Computed values

1. Co₇Si₁₆As (Fm-3m), (331) face, without spin polarization: DFT (r2SCAN) surface energy 1.5 J/m²